Simulation summary

(101)-oriented CdSiP2 chalcopyrite surface by r2SCAN+rVV10 (remark: perhaps lowered by a distortion) → surface energy per unit area 1.11 J m-2
(111)-oriented Al6MoZr surface (P4/mmm) by DFT-r2SCAN → surface energy per unit area 1.63 J m-2
Zr2S (Pnnm), (210) surface by DFT-r2SCAN → surface energy per unit area 1.51 J m-2
(100)-oriented ZnHgTe2 surface (P-4m2) by r2SCAN+rVV10 → surface energy per unit area 0.34 J m-2
Nb4SiC3 (P63/mmc), (10-11) surface by DFT-r2SCAN → surface energy per unit area 2.08 J m-2
(30-31)-oriented hexagonal Mn3Ge surface by DFT-r2SCAN → surface energy per unit area 1.31 J m-2
(101)-oriented AlYCaO4 surface (I4mm) by DFT-r2SCAN → surface energy per unit area 1.53 J m-2
(10-14)-oriented Sn3BaO4 surface (R3m) by DFT-r2SCAN → surface energy per unit area 0.22 J m-2